Computed values

Crystal, Symmetry, System, Method, Remark, Formation energy [eV per atom]
Ba2OHI, P-1, P-1 order with 43% unlike pairs, MACE-MPA-0 (machine-learned potential), -, -1.88
BeNaAgSiSe4, I-4, I-4 order with 33% unlike pairs, SOGGA, doubtful: it includes the strain energy of another functional's geometry, -0.43
monoclinic C3Si7, Cm, -, PET-OMat-S (machine-learned potential), -, 0.13
hexagonal Mn3S2Te, P6_3mc, -, r2SCAN, -, -0.84
monoclinic Ba2GeF8, C2/m, -, PET-MAD-S 1.6 (machine-learned potential), -, -3.56
P2-type NaCoO2, -, -, PBEsol, -, -1.39
tetragonal Sr2AgCuS2F2, P-4m2, -, AM05, -, -2.19
orthorhombic Ca2LaPt2PdSn3, Amm2, -, vdW-DF-cx, doubtful: it includes the strain energy of another functional's geometry, -0.94
Zr2SiGeO8, I-4m2, -, r2SCAN, -, -3.14
rhombohedral Na5InF8, R-3m, initial space group R-3m, HSE06, -, -2.80
NaAg2PCl6, R3, -, TM, doubtful: it includes the strain energy of another functional's geometry, -0.76
rhombohedral Ta3WSeTe7, R3m, -, rev-vdW-DF2, -, -0.28
monoclinic In5GaP4Sb2, Cm, -, r2SCAN, -, -0.28
orthorhombic CaY2Au2AgIn3, Ima2, -, r2SCAN, -, -0.74
monoclinic ordered CdTe0.375Se0.625, Cm, -, rVV10, -, -0.40
monoclinic CuTi2Te4, C2/m, -, vdW-DF-C09, -, -0.52